Task: estimate the r2SCAN+rVV10 result for a surface Ru atom (bonded to 9 Ru, and to S of the adsorbate; 1.2 Å below the adsorbate-free surface's top heavy atom; one of 2 alike) beside the adsorbed product of the step H2S → SH* + H* (H2S dissociates at a bond to H) on O(2×2)/Ru(0001) surface with hcp-site O at 1/4 ML coverage (θ = 0.99 nm⁻²) (remark: the product may have lower forms).
Answer: min. Ru-Ru bond distance 2.57 Å, maximum bond distance r_max(Ru–Ru) 2.74 Å and surface–adsorbate Ru–S bond length 2.35 Å